Q: What does GGA-PBEsol give for In₄GaAl₃P₈ (space group #119)?
A: The c13 is 58.95 GPa, the c33 is 108.8 GPa, the c44 is 50.30 GPa, the Poisson's ratio (Hill) is 0.283, the Vickers hardness predicted by an empirical model is 5.820 GPa and the polycrystalline longitudinal sound velocity is 5.706 km/s.